Computed values

## an extra Pd atom in hydrogenated amorphous silicon nitride (SiN:H) with 20% H, charge -1, Fermi level at mid-gap, mean over cells' lowest sites
PBEsol on r2SCAN geometries results
remark: not checked against measurements; the glass is a bond-switching model; the guest binds to a flaw of the glass in some cells
solution energy (against bulk Pd): 1.90 eV
solution energy (against a free Pd atom): -2.54 eV

## TaN in P$\bar{6}$m2, Cd$_\text{i}$ center
PBEsol on r2SCAN geometries results
remark: not checked against measurements; a structure wasn't relaxed in its final electronic state; a lower, disordered structure isn't counted; it pushes an atom of Ta off its site
solution energy (against bulk Cd): 15.22 eV

## ZrC in Fm-3m, In on Zr's site
r²SCAN results
remark: not checked against measurements
solution energy (against bulk In and bulk Zr): 5.97 eV

## an extra Co atom in amorphous Nb2O5, charge 0, mean over cells' lowest sites
DD-PBE0 on r2SCAN geometries results
remark: not checked against measurements; a learned potential made the glass; charge or spin leaves the guest in some cells; an electronic state is unsure
solution energy (against a free Co atom): -2.69 eV

## WN in Pm$\bar{3}$m, Ga$_\text{N}$ center, rich limits set by the pure elements or spontaneous vacancies, ignoring other compounds
optB86b-vdW on r2SCAN geometries results
remark: not checked against measurements
solution energy (W-rich, Ga from bulk Ga): 2.64 eV
solution energy (N-rich, Ga from bulk Ga): 3.72 eV

## TiTaN$_{2}$ in I4$_{1}$/amd, V_Ta–O complex, O next to 1 Ti and 2 Ta and 3 N, one Ti atom moved from its own site to a site of Ta, including the vacancy's formation, O taken from O2 gas, removed Ta referred to the pure element
PBEsol on rescaled r2SCAN geometries results
remark: not checked against measurements; the real crystal is probably full of vacancies, unlike this ideal one
solution energy (without zero-point energy): 0.74 eV
solution energy (with zero-point energy from r2SCAN): 0.81 eV

## Ti$_{2}$N in P4$_{2}$/mnm, V_Ti–Cl complex, Cl next to 5 Ti and 4 N, including the vacancy's formation, Cl taken from Cl2 gas, removed Ti referred to the pure element
r2SCAN+rVV10 on rescaled r2SCAN geometries results
remark: not checked against measurements
solution energy (without zero-point energy): 2.78 eV
solution energy (with zero-point energy from r2SCAN): 2.81 eV

## TiC in Fm-3m, interstitial Ta
r²SCAN results
remark: not checked against measurements; it pushes an atom of Ti off its site
solution energy (against bulk Ta): 7.45 eV

## Ta$_{4}$N$_{5}$ in I4/m, Li$_\text{Ta}$ center
optB86b-vdW on r2SCAN geometries results
remark: not checked against measurements
solution energy (against bulk Li and bulk Ta): 0.45 eV

## ZrB$_{2}$ in P6/mmm, V_B–C complex, C next to 3 B, including the vacancy's formation, C taken from diamond, removed B referred to the pure element
PBEsol on rescaled r2SCAN geometries results
remark: not checked against measurements
solution energy (without zero-point energy): 1.66 eV

## MoC in P$\bar{6}$m2, Sn$_\text{C}$ center, rich limits set by the pure elements or spontaneous vacancies, ignoring other compounds
RPBE on r2SCAN geometries results
remark: not checked against measurements
solution energy (Mo-rich, Sn from bulk Sn): 7.78 eV
solution energy (C-rich, Sn from bulk Sn): 8.15 eV

## Mo$_{2}$C in Pbcn, Cd$_\text{C}$ center, rich limits set by the pure elements or spontaneous vacancies, ignoring other compounds
optB86b-vdW on r2SCAN geometries results
remark: not checked against measurements
solution energy (Mo-rich, Cd from bulk Cd): 7.19 eV
solution energy (C-rich, Cd from bulk Cd): 7.75 eV